With rev-vdW-DF2, we obtain for the band of the antisymmetric Si-H stretch of SiH3 bonded to Si (one mode per cell) at the reacting site after the step Si2H6(g) → SiH3* + SiH3* (at two bonded surface atoms (bare Si and bare Ge)) on otherwise H-saturated Si(110) surface (cell area 1.3 nm²) (remark: the product may have lower forms) a harmonic vibrational frequency of 2130 cm^-1.
Calculations on the reaction TaCl5 → TaCl4* + Cl* (dissociative adsorption) on bare Pt(111) surface (1.07 nm² surface cell) with r2SCAN+rVV10 (remark: not checked against measurements; its electronic state is in doubt) yield an adsorption energy before reaction (negative if bound) of -2.26 eV and a reaction energy ΔE, separated reactants → product of -2.62 eV.